- Al15Li3Sc2 (R-3m): r²SCAN ΔHf -0.2 eV/atom
- β-tellurium(VI) oxide, temperature: 300, grain: 20: r²SCAN r2SCAN Boltzmann-transport lattice thermal conductivity κl along the best-conducting direction at 300 K 78.72 W m⁻¹ K⁻¹, isotopically pure average lattice thermal conductivity at 300 K (r2SCAN, BTE) 62.27 W m⁻¹ K⁻¹, fractional four-phonon contribution to the inverse lifetime of heat-carrying phonons at 300 K from Boltzmann transport theory at the r2SCAN level 2.0 %, mean free path above which phonons carry half of the heat at 300 K (Boltzmann transport, r²SCAN) 100.0 nm, κL along a at 300 K (BTE, r2SCAN) 50.52 W m⁻¹ K⁻¹, κL along b at 300 K (r2SCAN, phonon BTE) 50.52 W m⁻¹ K⁻¹
- AsCu3S3 (R3c): HSE calculated smallest direct gap 2.49 eV; vs measured: AsCu3S3 (I-43m): band gap 1.0 eV (approximate)
- BaBiCoNiSb2Zr2 (P3m1): r²SCAN compression modulus 80 GPa
- Al2Ba3Si3 (Cmcm): vdW-DF3-opt2 ρ 4.06 g/cm^3, energy relative to competing phases 14 meV atom⁻¹, DOS at the Fermi level 0.62 per eV per atom
- STe2 (C2), temperature: 600, bands: hse06, carriers: holes, doping: 19: phonons at Γ and the response to a field (r2SCAN) static relative permittivity supplied to AMSET 16.6, effective POP energy 18 meV
- Ge4Mo3N9 (P-6m2): r²SCAN compression modulus 107 GPa
- alpha-GeTe (R3m): r2SCAN+rVV10 minimum directional electron effective mass 0.09 m0, maximum directional electron effective mass 0.32 m0, electron DOS mass 0.60 m0, energy of the next band above the CBM at the same k-point, relative to the CBM 0.29 eV, closest approach in energy of the next band to the lowest conduction band in the vicinity of the CBM 0.23 eV, energy separation between the CBM and the opposite-spin conduction band edge 0.00 eV